First-principles data

crystal & case & theory & remark & Ge–Cl bond length [Å] & Ge-Si bond length (min) [Å] & Ge-Si bond length (max) [Å] & germanium–germanium bond length [Å] \\
\hline
(100)-oriented Si0.5Ge0.5 in the 2×1 dimer reconstruction with one chemisorbed Cl at every dimer atom & surface Ge atom (bonded to Cl, 2 Si and Ge; 2.1 Å below the surface's top heavy atom; one of 2 alike) & r2SCAN+rVV10 & one random arrangement of the alloy & 2.16 & 2.41 & 2.46 & 2.44 \\